Simulation summary

With r2SCAN+rVV10, we obtain for the etch step (*Ge)(*GeH)2GeH + H2O(g) + H2O(g) → (*Ge)(*GeH)2Ge(OH) + H2(g) + H2O(g) (H2O replacing H, with a second H2O as the proton's relay) on H-terminated Ge(110) (one H per surface Ge atom) (1.36 nm² cell) an equilibrium length of the product's new Ge-O bond of 1.81 Å.
Calculations on the etch step (*N)2GeF2 + H2O(g) → (*N)GeF2(OH) + *NH (H2O breaking the Ge-N back bond; once the site has reacted with 1 HF; Ge in place of the reacting Si atom; the site also has a dative bond to *NH2) on (0001) surface of β-Si3N4 terminated by NH2 (6.0 nm⁻²) and NH (6.0 nm⁻²) (1.50 nm² cell) with r2SCAN+rVV10 yield an equilibrium length of the product's new Ge-O bond of 1.79 Å and an equilibrium length of the product's new N-H bond of 1.02 Å.
Calculations on the reaction O-H* + GeH4 → O-GeH3* + H2 on amorphous SiO2 surface with an OH density of 4.1 nm⁻² (1.45 nm² cell) with r2SCAN+rVV10 (remark: one patch of a glass that a learned potential made; the slab has a lower form) yield a final-state (FS) bond length of the new Ge–O bond of 1.81 Å.
Calculations on the etch step (*Ge)2(*SiH)Ge(OH) + H2O(g) → (*Ge)2Ge(OH)2 + *SiH2 (H2O breaking the Ge-Si dimer bond) on Si0.5Ge0.5(100) (2×1) reconstruction with one H on each atom of the dimers (1.22 nm² cell) with r2SCAN+rVV10 (remark: one random arrangement of the alloy) yield a d_Ge-O (new bond, product) of 1.79 Å and a d_Si-H (new bond, product) of 1.48 Å.